First-principles data

| Compound | Space group | System | Method | Result |
|---|---|---|---|---|
| hexagonal CdTe | - | (11-20)-plane biaxial strain: +3% | DFT (r2SCAN) | E_strain 12.34 meV per atom; avg. in-plane stress (+ = tension) 1.874 GPa |
| γ-GeTe | Pnma | +1% biaxial strain in the (001) plane | r2SCAN+rVV10 | E_strain 1.208 meV per atom; avg. in-plane stress (+ = tension) 0.692 GPa |
| O6PdPt2Sr | Cmmm, #65 | (100)-plane biaxial strain: +3% | hybrid DFT (HSE06) | E_strain 23.22 meV per atom; avg. in-plane stress (+ = tension) 9.906 GPa |
| RuTeZr | F-43m, #216 | uniaxial strain ∥ [111]: +0.8% | WC | E_strain 0.700 meV per atom; tension-positive uniaxial stress 1.328 GPa |
| In2BP3 | I-4m2 | -3.6% biaxial strain in the (001) plane, other dimensions held | PET-OMAD-S (machine-learned potential) | E_strain 31.90 meV per atom; avg. in-plane stress (+ = tension) -7.662 GPa |
| AsB2P | P-4m2, #115 | (100)-plane biaxial strain: -0.75% | optB86b-vdW | E_strain 1.785 meV per atom; avg. in-plane stress (+ = tension) -2.964 GPa |
| ordered Si0.5Ge0.5 | Pmma, #51 | (010)-plane biaxial strain: +1.5% | GFN1-xTB (tight binding) | E_strain 4.550 meV per atom; avg. in-plane stress (+ = tension) 2.088 GPa |
| ordered Sc0.5Al0.5N | P-4m2, #115 | +2% equibiaxial strain in (110), other strain components zero | PET-MAD-S 1.6+D3(BJ) (machine-learned potential) | E_strain 10.95 meV per atom; avg. in-plane stress (+ = tension) 6.841 GPa |
| CO3Sr | R3m, #160 | uniaxially strained by +2% along [1-100], zero transverse strain | DFT (PBEsol) | E_strain 2.250 meV per atom; tension-positive uniaxial stress 2.761 GPa |
| Cd3STe2 | Imm2 | -3% biaxial strain in the (001) plane | DFT (PBEsol) | E_strain 8.228 meV per atom; avg. in-plane stress (+ = tension) -1.387 GPa |
| Br4HfI2Rb2 | C2/m, #12 | uniaxially strained by +2.4% along [010], zero transverse strain | DFT (PBEsol) | E_strain 1.128 meV per atom; tension-positive uniaxial stress 0.388 GPa |
| ordered CaS0.5Se0.5 | R-3m, #166 | (0001)-plane biaxial strain: -0.75% | PET-OMAD-S (machine-learned potential) | E_strain 0.847 meV per atom; avg. in-plane stress (+ = tension) -0.768 GPa |
| Cd3Mg2S3Se2 | R3m, #160 | (0001)-plane biaxial strain: +3% | BLYP | E_strain 13.55 meV per atom; avg. in-plane stress (+ = tension) 2.585 GPa |
| GaAl3N4 | P3m1 | +1.5% uniaxial strain along [0001], other dimensions held | CHGNet 0.3.0 (machine-learned potential) | E_strain 2.426 meV per atom; tension-positive uniaxial stress 4.639 GPa |
| CuPt2W | P4/mmm, #123 | +1.5% equibiaxial strain in (100), other strain components zero | PET-OMAD-S (machine-learned potential) | E_strain 9.860 meV per atom; avg. in-plane stress (+ = tension) 7.116 GPa |
| GeIrTi | P-6m2, #187 | uniaxial strain ∥ [0001]: -1.5% | PET-OMat-S (machine-learned potential) | E_strain 2.865 meV per atom; tension-positive uniaxial stress -4.124 GPa |
| BaO2Zn | Cmcm, #63 | +2% equibiaxial strain in (010), other strain components zero | DFT (PBEsol) | E_strain 8.116 meV per atom; avg. in-plane stress (+ = tension) 4.111 GPa |
| Ag2BaS4Sn | I222, #23 | uniaxially strained by -3.6% along [010], zero transverse strain | DFT (r2SCAN) | E_strain 5.467 meV per atom; tension-positive uniaxial stress -2.051 GPa |
| CdHg3O4 | Pm | -1% biaxial strain in the (010) plane | BEEF-vdW | E_strain 1.348 meV per atom; avg. in-plane stress (+ = tension) -1.192 GPa |
| MgO3Si post-perovskite | - | uniaxial strain ∥ [010]: +1% | DFT (r2SCAN) | E_strain 1.038 meV per atom; tension-positive uniaxial stress 4.086 GPa |
| Cd4SeTe4Zn | I-4m2, #119 | -2.25% equibiaxial strain in (001), other strain components zero | PET-MAD-S 1.6 (machine-learned potential) | E_strain 9.510 meV per atom; avg. in-plane stress (+ = tension) -2.188 GPa |
| GeSc2Se6Si | R3, #146 | -4.5% equibiaxial strain in (0001), other strain components zero | r2SCAN+D3(BJ) | E_strain 43.58 meV per atom; avg. in-plane stress (+ = tension) -6.945 GPa |
| L12 Pt3Ni | Pm-3m | +6.75% shear strain between [110] and [001] | MEAM (force field) | E_strain 17.54 meV per atom; shear stress 5.932 GPa |
| α-Bi2SeO5 | Aem2 | +1.6% biaxial strain in the (100) plane, other dimensions held | r2SCAN+D3(BJ) | E_strain 3.206 meV per atom; avg. in-plane stress (+ = tension) 1.925 GPa |